Simulation summary

## Cd6HgS3Te4 (#160)
r2SCAN0 results
calculated largest gap near E_F: 1.270 eV
calculated occupied-unoccupied gap: 1.270 eV